Computed values

- In6GaP7 (indium gallium phosphide) (No. 146), Se-for-P substitution (site 3 of 3), 1 out of 14: HSE06 computed largest energy gap near the Fermi level 1.283 eV, computed energy gap between occupied and unoccupied states 0.000 eV
- La2YScO6 (lanthanum yttrium scandium oxide) (No. 6), neutral O vacancy (site 6 of 6), 30 atoms/cell: MS-PBEl computed largest energy gap near the Fermi level 3.028 eV, computed energy gap between occupied and unoccupied states 0.805 eV